DFT (PBEsol) gives intermetallic LiCuAg$_3$Zn$_4$ [Imm2, No. 44] a density of electronic states g(E) within roughly 0.4 eV on either side of the Fermi level of 0.268 states/eV per atom and a formation energy referenced to the I4/mmm phases of LiAg$_4$Zn$_4$ and LiCu$_4$Zn$_4$ of 17.39 meV atom⁻¹. DFT (r2SCAN) predicts that Zn substituting for Ga (next to 2 N) in Ga4NAs3 [Amm2] (1 in 16) has a density of electronic states g(E) within roughly 0.4 eV on either side of the Fermi level of 0.159 states/eV per atom. DFT (r2SCAN) gives Zr substituting for Ga in Cr2GaC MAX phase [P63/mmc] (1 in 8) a density of electronic states g(E) within roughly 0.4 eV on either side of the Fermi level of 0.768 states/eV per atom. hybrid DFT (HSE06) predicts that LaC$_8$ (lanthanum carbide) [P6/mmm, No. 191] has a density of electronic states g(E) within roughly 0.4 eV on either side of the Fermi level of 0.148 states/eV per atom. hybrid DFT (HSE06) gives a Cu$_{Au}$ center in intermetallic Nb$_3$Au$_2$ [I4/mmm, No. 139] (1/10 substitution) a density of electronic states g(E) within roughly 0.4 eV on either side of the Fermi level of 0.489 states/eV per atom. AM05 gives intermetallic RhPd$_3$Au$_5$ [Imm2, No. 44] a density of electronic states g(E) within roughly 0.4 eV on either side of the Fermi level of 0.992 states/eV per atom. HISS predicts that a neutral Zn-on-Cu antisite (site 1 of 2) in PtCu6Zn [P4/mmm] (32-atom cell) has a density of electronic states g(E) within roughly 0.4 eV on either side of the Fermi level of 0.203 states/eV per atom. optB88-vdW gives a neutral Se monovacancy (site 5 of 6) in monoclinic ReW3S2Se6 [Pm, #6] (24-atom cell) a density of electronic states g(E) within roughly 0.4 eV on either side of the Fermi level of 0.198 states/eV per atom.